Calculated properties

rhombohedral CdInAsS [R3m, rhombohedral]; the Bethe-Salpeter equation for an X-ray absorption spectrum (on r²SCAN's bands); S K-edge XANES first-peak cross section (BSE) 0.30 Mb
tetragonal barium holmium tantalum oxide (Ba2HoTaO6) [I4/m, tetragonal]; r2SCAN meta-GGA; E_form -3.5 eV atom⁻¹